crystal  system  theory  remark  coverage-induced shift of the transition-state energy from its clean-surface value, both relative to the gas phase [eV]
reaction Ni(acac)2* → Ni(CH3C(O)CHC(CH2)O)(acac)* + H* on Ni/Si-terminated NiSi(111) precovered with 2.6 Si per nm²  1.54 nm² cell, acac: acetylacetonate  optB88-vdW//rev-vdW-DF2  the same calculation in rev-vdW-DF2 missed its lab check on clean surfaces' barriers; it binds differently on the clean surface  1.47